First-principles data

| Crystal | Space group | System | Method | Result |
|---|---|---|---|---|
| Tl2ZrSe3 | P21/m | (001) surface | r²SCAN | surface energy 0.11 J/m² |
| Fe2CoAs2P4 | #2 | - | r²SCAN | energy above competing phases 49 meV/atom |
| K4Ba3Bi7O21 | #146 | - | r2SCAN+rVV10, for the best-conducting or the mean polarisation | energy of the lowest plasmon for the best-conducting or the mean polarisation 1.60 eV |
| thorium tellurite | #14 | - | G0W0 with spin-orbit coupling | computed band gap 5.56 eV |